Computed values

compound	space group	system	method	remark	volume [Å³ per atom]
L12 titanium trialuminide	-	-1% uniaxial deformation along [110]	revTPSS	-	15
NaRuO3	R-3c, rhombohedral	-	DFT-PBEsol	not the ground state; doubtful	11